Calculated properties

Formula; Space group; Case; Method; Result
Al3GaP4; P-43m; Nb_Ga center, an ordered alloy; DD-RSH-CAM; "shortest Nb–P bond length, q = -1 2.47 angstrom; distance of the Nb atom from the lattice site, charge -1 0.07 angstrom"
zinc-blende gallium phosphide; -; Nb_Ga center; hybrid DFT (HSE06); "shortest Nb–P bond length, q = +1 2.41 angstrom; distance of the Nb atom from the lattice site, charge +1 0.11 angstrom; shortest Nb–P bond length, q = 0 2.42 angstrom; distance of the Nb atom from the lattice site, charge 0 0.07 angstrom; shortest Nb–P bond length, q = -1 2.42 angstrom; distance of the Nb atom from the lattice site, charge -1 0.11 angstrom"